Calculated properties

[MS2] Ge2Pb3C3Sn2 in #156: computed band gap = 0.00 eV
[RPBE] YScAlN3 in P3m1, on the lattice of YScGaN3: computed band gap = 0.47 eV
[r2SCAN] BaCaZr2O6 in #65: computed band gap = 3.71 eV
[r2SCAN] MoTiN2 in #123: computed band gap = 0.00 eV